r2SCAN+rVV10 predicts that Rb<sub>4</sub>BaAs<sub>2</sub> (Pnma, No. 62) has a density of 3.76 g/cm³, an E<sub>hull</sub> (compound itself excluded from the hull) of 13 meV atom⁻¹ and a cohesive energy of 2.32 eV/atom.

r2SCAN+rVV10 gives Rb2(OH)2·H2O (P42cm) a volume of 16.2 A^3/atom.

DFT (r2SCAN) predicts that KPt<sub>3</sub>B<sub>2</sub> (P6/mmm, No. 191) has a modulus of rigidity (G) of 52 GPa and a Young's modulus of 142 GPa.

DFT (PBE) gives ThTe (Fm-3m, No. 225) a formation energy of -1.01 eV/atom.

r2SCAN+rVV10 predicts that Rh2SbTe2 (C2/m) has a density of 8.85 g/cm³, a cohesive energy of 4.36 eV/atom and a density of states at the Fermi level of 0.33 per eV per atom.

hybrid DFT (HSE06) predicts that scheelite-type AgReO<sub>4</sub> has a theoretical direct band gap of 3.74 eV.

hybrid DFT (HSE06) gives KBPO<sub>4</sub>F (Cc, No. 9) a theoretical band-gap energy of 8.42 eV.

DFT (r2SCAN) predicts that Ni<sub>2</sub>CuZn (I-4m2, No. 119) has a volume of 11.2 A^3/atom.

r2SCAN+U+rVV10 predicts that TlTiCl<sub>3</sub> (C2/m, No. 12) has a formation energy of -1.60 eV/atom.

r2SCAN+rVV10 gives CsPb2CoO6 (P-31m) a magnetization M of 0.00 Bohr magnetons per atom.

DFT (PBE) predicts that AlTaO<sub>4</sub> (I4<sub>1</sub>md, No. 109) has a magnetization M of 0.00 Bohr magnetons per atom.

DD-r2SCANH with spin-orbit coupling gives elpasolite Cs<sub>2</sub>NaYF<sub>6</sub> a smallest vertical gap relative to the band gap E<sub>g</sub>, both from DD-r2SCANH of 0.00 eV.